MgCo in Fd-3m, Mg 2p core level, reference: magnesium, in space group 194
functional: r2SCAN meta-GGA
electron binding energy with the Fermi level taken as zero: 48.86 eV
chemical shift of the core level: -0.64 eV
initial-state term of the binding energy shift ΔE_B: -0.89 eV
relaxation contribution to the binding energy shift: 0.25 eV

MoPt2-type WPt2, Pt 4f core level, reference: platinum, in space group 225
functional: r2SCAN meta-GGA
electron binding energy with the Fermi level taken as zero: 72.20 eV
chemical shift of the core level: 1.13 eV
initial-state term of the binding energy shift ΔE_B: 0.65 eV
relaxation contribution to the binding energy shift: 0.48 eV

CsCl-type rhodium aluminide, Rh 3d5/2 core level
functional: HSE06 hybrid DFT
electron binding energy with the Fermi level taken as zero: 305.96 eV

Ti2GeSi in P2_1/m, Ge 3d core level, reference: germanium, in space group 227
functional: r2SCAN meta-GGA
electron binding energy with the Fermi level taken as zero: 28.78 eV
chemical shift of the core level: -0.58 eV
initial-state term of the binding energy shift ΔE_B: -0.34 eV
relaxation contribution to the binding energy shift: -0.24 eV

alpha-molybdenum disilicide in I4/mmm, Si 2p core level, reference: silicon, in space group 227
functional: r2SCAN meta-GGA
electron binding energy with the Fermi level taken as zero: 99.42 eV
chemical shift of the core level: 0.63 eV
initial-state term of the binding energy shift ΔE_B: 0.92 eV
relaxation contribution to the binding energy shift: -0.28 eV

chromium boride Cr2B3 in Cmcm, Cr 2p core level, reference: chromium, in space group 229
functional: r2SCAN meta-GGA
electron binding energy with the Fermi level taken as zero: 573.72 eV
chemical shift of the core level: -0.54 eV
initial-state term of the binding energy shift ΔE_B: -0.11 eV
relaxation contribution to the binding energy shift: -0.43 eV

Y-Ru-Rh compound Y6Ru5Rh in Cmmm, Ru 3d core level, reference: ruthenium, in space group 194
functional: r2SCAN meta-GGA
electron binding energy with the Fermi level taken as zero: 278.48 eV
chemical shift of the core level: -1.52 eV
initial-state term of the binding energy shift ΔE_B: -1.72 eV
relaxation contribution to the binding energy shift: 0.20 eV

zirconium titanium nitride ZrTi7N8 in Fm-3m, Zr 3d5/2 core level
functional: HSE06 hybrid DFT
electron binding energy with the Fermi level taken as zero: 178.57 eV

Ba-Zn-Bi compound BaZnBi2 in I4/mmm, Bi 4f core level, reference: bismuth, in space group 166
functional: r2SCAN meta-GGA
electron binding energy with the Fermi level taken as zero: 156.38 eV
chemical shift of the core level: -0.62 eV
initial-state term of the binding energy shift ΔE_B: -0.53 eV
relaxation contribution to the binding energy shift: -0.08 eV

D019 Co3Pt, Co 2p core level, reference: CoTe2, in space group 164
functional: r2SCAN meta-GGA
electron binding energy with the Fermi level taken as zero: 778.42 eV
chemical shift of the core level: 0.36 eV
initial-state term of the binding energy shift ΔE_B: 0.88 eV
relaxation contribution to the binding energy shift: -0.53 eV

B27 titanium monosilicide, Si 2p3/2 core level
functional: HSE06 hybrid DFT
electron binding energy with the Fermi level taken as zero: 98.98 eV

Zr8C3N2 in C2/m, N 1s core level, reference: TiN, in space group 225
functional: r2SCAN meta-GGA
electron binding energy with the Fermi level taken as zero: 396.98 eV
chemical shift of the core level: -0.19 eV
initial-state term of the binding energy shift ΔE_B: -0.19 eV
relaxation contribution to the binding energy shift: 0.00 eV